DFT results

| Crystal | Symmetry | Functional | Computed minimum direct band gap [eV] |
|---|---|---|---|
| tetragonal WTiLi₂O₆ | P4/m, no. 83 | AM05 | 1.922 |